DFT results

| compound | space group | method | mean nearest-neighbour (NN) distance of gold for a coordination number of 4 [Å] |
|---|---|---|---|
| triclinic Ag3AuSn2S4Te2 | P1 | DFT (PBEsol) | 2.695 |